We ran transition-state theory on rev-vdW-DF2//r2SCAN+rVV10 (no better than guessing on published processes) on the initial uptake of MoO2Cl2 after the inhibitor 3-hexyne (100 Pa; a full layer wherever it stays) on bare Mo(110) versus hydroxylated monoclinic ZrO2(-111), with 4.5 bridging OH per nm² (precursor at 10 Pa) (remark: this method missed its lab check on sticking probabilities; first steps on ideal surfaces, not a film's selectivity; this approach missed its lab check on selectivity; uptake on Mo(110) is rough; uptake on ZrO2 is rough) and found that its lg of the substrate-to-substrate uptake rate ratio, Mo(110) divided by ZrO2, T = 250 °C is -7.7, its lg of the substrate-to-substrate uptake rate ratio, Mo(110) divided by ZrO2, T = 400 °C is -7.1 and its lg of the substrate-to-substrate uptake rate ratio, Mo(110) divided by ZrO2, T = 550 °C is -6.6.